{"formula": "low-density amorphous structure of InGaZnO4 at 4.75 grams per cubic centimetre", "case": "O atom (bonded to 1 In and 2 Ga; 3.66 Å from the defect) at interstitial H (charge -1; as a hydroxyl; nearest metals Ga at 2.4 Å, In at 2.5 Å, In at 2.6 Å, In at 2.8 Å and Ga at 3.0 Å)", "xc": "HSE06 on r2SCAN geometries", "remark": "such values missed their lab check; a learned potential made the glass; it may ionize in a larger cell; metals trap two of the electrons, and in HSE06 such forms are almost never as stable as charge +1", "quadrupole coupling C_Q of ¹⁷O [MHz]": 5.42}